First-principles data

Within r²SCAN+rVV10, a Bi-on-Ta substitution (next to 3 Se and 3 Te) in trigonal TaWSe₃Te (space group P3m1, trigonal) (1 in 8) (remark: doubtful: the cells may differ in a second way, such as a distortion that only some of them made, so their differences needn't come from the stated change) is found to have an electronic DOS in a window of about ±0.4 eV centered on the Fermi energy of 0.316 states/eV per atom.

a (010)-oriented orthorhombic ScAsTe surface (space group Pnma, orthorhombic) (5.8 Å film) was studied in WC, where its work function Φ equals 4.6 eV.

Within DFT-r2SCAN, a (101̄0)-oriented hexagonal TiNbSi surface (space group P6̄2m, hexagonal) (17.6 Å film) is found to have a work function Φ of 4.1 eV.

A (001) film of Ni₃GeSi₂ (about 8 Å thick ({101} on the underlying tetragonal axes), with Pd for the outermost Ni) was studied in HSE12s, where its electronic DOS in a window of about ±0.2 eV centered on the Fermi energy equals 0.372 states/eV per atom.

tetragonal MgHf₂Ir₃ (space group P4/mmm, tetragonal) was studied in DFT-HSE06 (remark: doubtful), where its electronic DOS in a window of about ±0.2 eV centered on the Fermi energy equals 0.288 states/eV per atom.

Within PBEsol+DMFT, cubic Ni₂GeS₄ (space group Fd3̄m, cubic) is found to have a largest long-lived d-shell local moment in the paramagnetic state of 0.545 μ_B, a largest instantaneous d-shell moment m_inst of 1.174 μ_B and a quasiparticle mass renormalisation of 2.001.

A Mo-on-Hf substitution (site 1 of 3) in orthorhombic Hf₅Zn (space group Cmmm, orthorhombic) (1 in 30) was studied in DFT-r2SCAN, where its electronic DOS in a window of about ±0.4 eV centered on the Fermi energy equals 0.930 states/eV per atom.

orthorhombic Ga₂Al₂N₃P (space group Cmm2, orthorhombic) was studied in PET-OMAD-S (machine-learned potential), where its volume equals 13 Å^3/atom.

A neutral Zr vacancy (next to 3 Pd, 12 Zn and 1 Zr) in monoclinic Zr₃PdZn₈ (space group Cm, monoclinic) (36-atom cell, from the pure elements) was studied in DFT-PBEsol, where its formation enthalpy equals 2.6 eV.

a (010)-oriented monoclinic Ti₃VC₂N₂ surface (space group Cm, monoclinic) (7.4 Å film) was studied in MACE-MPA-0 (machine-learned potential), where its surface energy γ equals 2.8 J m-2.

Within PET-OMAD-S+D3(BJ) (machine-learned potential), a sheet of trigonal ZrSn₂S₆ (space group P3̄1m, trigonal) (3 layers) is found to have an energy of cleavage of 0.5 J m-2.

Within mBEEF, a (112̄0)-oriented trigonal NaMgCuF₆ surface (space group P312, trigonal) (10.3 Å film) (remark: doubtful: the run may have ended in a false, metastable or unconverged electronic or spin state) is found to have a net spin moment of 0.1 Bohr magnetons per atom.

orthorhombic Li₉SbAs₂ (space group Immm, orthorhombic) was studied in DFT-r2SCAN, where its calculated bandgap equals 1.4 eV.

A W-on-Mn substitution in L12 MnNi₃ (space group Pm3̄m, cubic) (1 in 8) was studied in AM05, where its electronic DOS in a window of about ±0.4 eV centered on the Fermi energy equals 1.049 states/eV per atom, its spin polarization ratio near the Fermi energy equals 19.41 %, its net μ_spin per cell equals 30.66 μ_B and its maximum spin magnetic moment on a single atom equals 3.152 μ_B.

A (10-11) film of RhPt (about 9 Å thick ({533} on the underlying cubic axes), with Co for the outermost Pt) was studied in DFT-PBEsol, where its work function Φ equals 4.9 eV.

a (110)-oriented orthorhombic Co₃Cu₂Al₈ surface (space group Cmmm, orthorhombic) (13.1 Å film) was studied in DFT-PBEsol, where its electronic DOS in a window of about ±0.2 eV centered on the Fermi energy equals 0.441 states/eV per atom.